Calculated properties

[DFT-LDA] TaWGe (P-62m): computed VBM–CBM gap = 0.0 eV
[GLLB-SC] NaAg3HfTe4 (P-43m), +0.8% uniaxial strain along [001]: hole effective mass (harmonic mean over directions) = 0.539 m_e
[SevenNet-0+D3(BJ) (machine-learned potential)] NaBaTiBiO6 (F-43m), +1% equibiaxial strain in (001): E_strained − E_unstrained = 2.335 meV atom⁻¹, average in-plane stress (tensile positive) = 2.698 GPa
[MACE-MPA-0 (machine-learned potential)] Sb2O3 (Pmmn) (remark: doubtful: it includes the strain energy of another functional's geometry): ΔH_f = -1.3 eV atom⁻¹ [measured: Sb4O6 (senarmontite, Fd-3m): formation enthalpy -344.3 kcal/mol (298 K)]
[r2SCAN meta-GGA] Ga3AlAsBi3 (Pmm2), on the lattice of Ga3AlPBi3: shear modulus (VRH average) = 28.60 GPa, Hill Young's modulus E_H = 73.18 GPa, isotropic Poisson ratio (VRH) = 0.279, polycrystalline longitudinal elastic wave velocity v_l = 3.712 km/s, transverse sound velocity v_t of the polycrystalline aggregate = 2.054 km/s, elastic-constant Debye temperature T_D = 222.5 K
[r2SCAN meta-GGA] Cu2MgSiSSe3 (Cm), on the lattice of Cu2MnSiSSe3: ⟨d_NN⟩ = 2.271 angstrom, mean distance between the magnesium site and the 4 closest atoms = 2.542 angstrom
[r2SCAN meta-GGA] KInS2 (C2): effective mass of electrons = 0.38 m_e
[r2SCAN meta-GGA] TiMnIrRu (P-43m): near-Fermi-level density of states (DOS, window half-width ≈ 0.4 eV) = 0.590 states/eV per atom, spin polarization ratio near the Fermi energy = 70.57 %, largest local magnetic moment (spin contribution) = 3.943 μ_B, total energy with respect to the F-43m-ordered phase = -0.360 meV atom⁻¹
[vdW-DF] ordered TaPtS3Te0.5Se0.5 (Cm) (remark: doubtful: it includes the strain energy of another functional's geometry): ΔH_f = -0.6 eV atom⁻¹
[DFT (PBEsol)] ordered AuAl0.5Ga0.5O2 (R-3m): volume = 12 A^3/atom
[r2SCAN meta-GGA] Ag9Al5In (R3): density ρ = 7.284 g/cc, ⟨d_NN⟩ = 2.640 angstrom, unit-cell edge length a = 7.684 angstrom, unit-cell parameter c = 16.32 angstrom, mean distance between the indium site and the 11 closest atoms = 2.918 angstrom
[rev-vdW-DF2] Hf3AuN (Pm-3m), +2% biaxial strain in the (110) plane, other dimensions held: near-Fermi-level density of states (DOS, window half-width ≈ 0.2 eV) = 0.550 states/eV per atom
[DFT-LDA] CuGaSi2O6 (R3) (remark: doubtful): hole effective mass (harmonic mean over directions) = 3.970 m_e
[DFT (PBEsol)] MnHgTe2 (R-3m), spins tetrahedral: near-Fermi-level density of states (DOS, window half-width ≈ 0.4 eV) = 0.592 states/eV per atom, largest local magnetic moment (spin contribution) = 2.931 μ_B
[PBE0-1/3] MgGeAs2 (I-42d), -1.2% biaxial strain in the (100) plane: computed E_g (direct) = 2.688 eV
[DFT-LDA] TiNbN2 (P4/mmm), +0.8% equibiaxial strain in (001) (remark: doubtful): E_strained − E_unstrained = 2.813 meV atom⁻¹